Calculated properties

When carbon incorporated on the oxygen sublattice in alpha-Al₂O₃ (total spin moment of 1 μB in the -1 charge state and 0 μB in the -2 charge state, with a metastable structure in the -2 charge state) is calculated with DD-r2SCAN, the (2-/1-) charge transition level above the VBM is 6.82 eV and the (2-/1-) charge transition level below the CBM is 3.33 eV.
When Ti on Si's site next to interstitial C in 4H-SiC [P63mc] (4H polytype, charge +1, spin 1/2, on the quasi-cubic site of Si, about Cs symmetry, nucleus: Ti with 6 C at 1.98 to 2.59 Å, part of the defect, 2.31 Å from the atom with the most spin) is calculated with PBEsol on HSE06 geometries (remark: transition-metal guests' couplings missed their lab check; this charge is never the stable one; much of the isotropic part may be the PAW potential's error; the orbital term is left out, and may be large), the isotropic hyperfine parameter a for ⁴⁷Ti is 12.6 MHz.
We ran PBEsol on a 6-atom Mg cluster on bare β-Mo2N(001) (lowest form found, unreacted with the surface) (remark: the same calculation in r2SCAN+rVV10 missed its lab check; a larger cell may hold a lower, longer shape) and found that its energy gain per atom on clustering of isolated adatoms (positive if clustering is favourable) is 0.32 eV, its energy cost of splitting off one atom as an isolated adatom is 0.38 eV, its energy per atom relative to the bulk metal is -0.45 eV, its cohesive energy per atom of the adsorbed cluster, including its bonding to the surface, vs. free atoms (positive = bound) is 2.17 eV, its ΔE of fission into supported clusters of size 4 and 2 is 0.51 eV and its ΔE of fission into supported clusters of size 3 and 3 is 0.64 eV.
When the gas-phase oxidative addition RhCl(CO) + SiHCl3 → RhH(SiCl3)Cl(CO) is calculated with collision theory for hard spheres 5 Å across (remark: not checked against measurements; no saddle was found, and the real rate may be far lower; needs a change of spin, so may be far slower; another path, which needs no crossing of spins, may set the rate; may be far slower at low pressure), the upper limit on log10 of the high-pressure limiting rate coefficient in cm³ molecule⁻¹ s⁻¹ for the singlet channel at 100 °C is -9.6, the upper limit on log10 of the high-pressure limiting rate coefficient in cm³ molecule⁻¹ s⁻¹ for the singlet channel at 200 °C is -9.5, the upper limit on log10 of the high-pressure limiting rate coefficient in cm³ molecule⁻¹ s⁻¹ for the singlet channel at 300 °C is -9.5 and the upper limit on log10 of the high-pressure limiting rate coefficient in cm³ molecule⁻¹ s⁻¹ for the singlet channel at 400 °C is -9.5.
We ran HISS on zinc incorporated on the hafnium sublattice in hafnon (HfSiO₄) (total spin moment of 0 μB in the 0 charge state and 1 μB in the -1 charge state, with a metastable structure in the -1 charge state) (remark: a lower electronic state was found; one charge is never the lowest (negative U); such values missed their lab check) and found that its Franck–Condon shift d_FC in charge state 0, from the geometry of charge state -1 is 3.30 eV and its Franck–Condon shift d_FC in charge state -1, from the geometry of charge state 0 is 5.35 eV.
When EtOH adsorbed on fluorinated bixbyite In2O3(111), with 10.1 F per nm² (adsorbed without dissociation, 0.56/nm²) is calculated with rev-vdW-DF2//r2SCAN+rVV10 (remark: not checked against measurements; one of several forms of this termination; a bond of the surface opens), the adsorption energy E_ads (negative = exothermic) is -1.33 eV.
When a (111)-oriented surface of TiO₂ [P4₂/mnm] (rutile-structure slab of 15.3 Å relaxed in 1×1, corrugated cut interlocking by 0.24 Å with O outermost on both halves, on one face, the O atom lying 2.30 Å below the outermost atom) is calculated with r2SCAN (remark: may depend on the slab's thickness; the clean faces are a reconstruction, which may need heat to form), the outward displacement from the ideal bulk position is 0.07 Å, the lateral atomic relaxation from the bulk-truncated position is 0.21 Å, the q_Bader is -1.19 e and the shortest oxygen-titanium distance is 1.849 Å.
We ran r2SCAN on carbon incorporated on the oxygen sublattice in rock-salt MgO (net spin moment: 2 μB for charge +2, 3 μB for charge +1) (remark: one charge is never the lowest (negative U)) and found that its generalised configuration coordinate offset ΔQ between the +2 and +1 charge states is 5.34 amu^½ Å and its maximum displacement of any atom between the q = +2 and q = +1 geometries is 0.94 Å.
We ran r2SCAN on NbN [Fm-3m] (under a constant hydrostatic pressure of 8 GPa, in tension along [111], other stresses relaxed, stress and strain counted from the hydrostatic state) (remark: in r2SCAN the structure is unstable, or nearly so, even before it's strained) and found that its lateral strain ε_lat parallel to [1-10] at 11.2% axial extension is -4.2 %, its lateral strain ε_lat parallel to [1-10] at 12.5% axial extension is -4.7 %, its lateral strain ε_lat parallel to [1-10] at 15% axial extension is -5.5 %, its lateral strain ε_lat parallel to [1-10] at 17.5% axial extension is -6.1 %, its lateral strain ε_lat parallel to [1-10] at 20% axial extension is -6.7 % and its lateral strain ε_lat parallel to [1-10] at 22.5% axial extension is -7.1 %.
When a defect pair of an oxygen interstitial defect and gallium incorporated on the silicon sublattice in zinc-blende Si₀.₅Ge₀.₅ [F-43m] (an ordered alloy, charge -1, Cs symmetry, local vibrational mode: the highest of 3, mainly a stretch of Si-O) is calculated with HSE06 at r2SCAN's lattice, the ω_harm (64-site cell, 1 k-point) is 1023 cm^-1.
We ran HISS on arsenic incorporated on the nitrogen sublattice in w-AlN (net spin moment: 1 μB for charge +3, 2 μB for charge +2) (remark: the spin is unsure; a lower electronic state was found; such values missed their lab check) and found that its vertical emission energy for radiative capture of an electron by the defect in charge state +3 is 2.90 eV and its optical ionization energy (vertical) for hole detrapping from charge +3 is 3.71 eV.
When a Zn atom (bonded to 4 O; 2.78 Å from the defect) at interstitial H (charge +1; as a hydroxyl; nearest metals Zn at 2.3 Å, Ga at 2.3 Å, Zn at 2.8 Å, Ga at 2.9 Å and Ga at 3.0 Å) in amorphous In-Ga-Zn-O (In:Ga:Zn = 1:3:2) is calculated with r2SCAN (remark: such values missed their lab check; a learned potential made the glass; includes a lasting rearrangement of the glass), the ⁶⁷Zn quadrupolar coupling constant C_Q is 32.7 MHz and the quadrupolar asymmetry parameter η_Q is 0.65.
We ran ωB97M-V//ωB97X-D3(BJ) on gaseous SeMe(OSiMe3) (name: methyl(trimethylsiloxo)selenium) and found that its selenium 4p content of the orbital containing the added electron in the relaxed negative ion is 53 %, its oxygen 2p content of the orbital containing the added electron in the relaxed negative ion is 38 % and its RMS radius of the excess-electron orbital in the relaxed anion is 2.0 Å.
When a defect pair of yttrium incorporated on the hafnium sublattice and carbon incorporated on the oxygen sublattice in ordered Hf₀.₅Zr₀.₅O₂ [Pc] (polar orthorhombic phase, Hf and Zr in alternate (001) planes, charge 0, spin 1/2, on the O site with 2 Hf and 2 Zr at a mean 2.19 Å, about C1 symmetry, nucleus: C with 1 O at 1.43 Å, 2 Zr at 2.22 to 2.25 Å, 1 Hf at 2.41 Å and 1 Y at 2.61 Å, part of the defect and with the most spin) is calculated with r2SCAN on HSE06 geometries (remark: this charge is never the stable one; in a test radical the isotropic part was over 25% off the all-electron value), the ¹³C isotropic hyperfine parameter a_iso is 121 MHz and the b(¹³C) (where A∥ = a + 2b) is 65.9 MHz.
We ran HISS on interstitial O in amorphous InGaZnO4 of low density (5.24 g/cm³) (at a site where it rests at charge 0 as a peroxide ion, with O bonded to Ga at 1.93 Å, Zn at 2.25 Å, In at 2.48 Å, and O bonded to Zn at 2.11 Å, In at 2.15 Å, Zn at 2.38 Å, Fermi level at the conduction band minimum, against ½O2) (remark: a learned potential made the glass; not checked against measurements, and a related check on crystals missed; one site in one model; includes a lasting rearrangement of the glass) and found that its formation energy in charge state -2 is -2.70 eV.
When TaAl₃ [I4/mmm] (D022 structure, uniaxial tension along [001] at a constant hydrostatic pressure of 8 GPa, all other stress components relaxed, stress and strain measured from the hydrostatic state) is calculated with r2SCAN, the lateral strain ε_lat parallel to [100] at 15% axial extension is -1.7 %.
When a Ta atom (bonded to 2 O at 1.93 to 2.30 Å and 4 N at 2.13 to 2.31 Å; bonded to the added O; in the electrode's outer plane) at O on N's site (in the electrode's outer plane) in a stack of TaN(001)/a-SiO₂/TaN(001) MIM structure with 4.0 added oxygen atoms per nm² is calculated with r2SCAN (remark: one small model of the interface), the ground-state Bader charge of Ta is 2.35 e.
When a defect pair of substitutional indium and substitutional indium in diamond-cubic Ge [Fd-3m] (net spin moment: 1 μB for charge -1, 0 μB for charge -2) is calculated with DD-r2SCAN (remark: the pair isn't bound at some charges), the (2-/1-) charge transition level above the VBM is 0.57 eV and the (2-/1-) charge transition level below the CBM is 0.14 eV.
We ran r2SCAN on zirconium at the coincidence-lattice interface of molybdenum (110) with the titanium-terminated (111) face of TiN (solute coverage 1 atom per 0.98 nm², 14:13 coincidence cell, 0.8° rotation, TiN strained 0.2% and -2.7%) (remark: not checked against measurements; an idealized interface, with no sites tried inside the TiN) and found that its min E_seg vs. substitutional solute in bulk Mo (E_seg < 0: segregation favored) is 0.12 eV.
We ran ωB97X-D3(BJ) on gaseous PH(NEtMe)2 (name: bis(ethylmethylamino)phosphine) and found that its centre-to-ligand P–H distance is 1.418 Å, its centre-to-ligand P–N distance is 1.699 Å, its θ(H–P–N) is 95 ° and its N–P–N valence angle is 112 °.
We ran rev-vdW-DF2 on an ordered monolayer of the amine C12H27N (R-NH2 → RNH2*, R = dodecyl) on clean rutile GeO₂ (110) surface (2.8 × 10¹⁴ molecules/cm², 1 per cell) (remark: this kind of calculation missed its lab check; sensitive to the slab's thickness) and found that its SAM thickness (uncoated surface's top atom to molecules' top atom, H atoms excluded) is 8.2 Å.
When an O atom (bonded to 1 In and 2 Ga; 2.99 Å from the defect) at an O vacancy (charge 0; the missing O was bonded to 2 In and 1 Zn; nearest metals In at 1.7 Å, In at 1.9 Å, Zn at 2.0 Å, Zn at 2.9 Å and Ga at 3.6 Å) in amorphous In-Ga-Zn-O (In:Ga:Zn = 2:1:2) is calculated with HSE06 on r2SCAN geometries (remark: such values missed their lab check; a learned potential made the glass), the nuclear quadrupole coupling constant C_Q of ¹⁷O is 4.45 MHz.
We ran HSE06 on r2SCAN geometries on Ge:Be (Fd-3m, [Be] = 6.8×10²⁰ cm⁻³, 1.56% of Ge sites) (periodic neutral impurities, r2SCAN lattice of the undoped host, spin-orbit coupling neglected, conduction band minimum taken at the L point) (remark: not checked against measurements) and found that its doped-to-undoped band velocity ratio at the Fermi surface, corrected for supercell band folding is 1.01, its unfolded spectral weight at the Fermi level is 94 %, its Be band character at E_F is 2.4 % and its projection of the pristine host band onto the atom the dopant replaces, at the Fermi surface is 1.6 %.
We ran ωB97M-V/C-PCM//B3LYP-D4 on the wet-etch step in which HCl in water breaks the Ge-O bond of the GeO₂ cluster model Ge(OH)F₂-OGe(OH)₃ (associative alternative to the most favorable pathway found, 1 M etchant as a preformed complex, 3 added explicit waters) (remark: this method missed its lab check) and found that its activation free energy at 25 °C (largest rise from the reactants or any earlier minimum) is 27.2 kJ/mol.